BP–MoSSe bilayer in AbA Ac stacking, with BP on the S face of MoSSe (Se-Mo-S from the bottom), sites lettered from the bottom, anions in capitals, strained to a common lattice; rev-vdW-DF2 (remark: not checked against measurements; sensitive to the choice of valence shells); ΔE relative to AbA Ba stacking 26.83 meV per unit cell; perpendicular distance between facing atomic planes of neighbouring layers 3.632 angstrom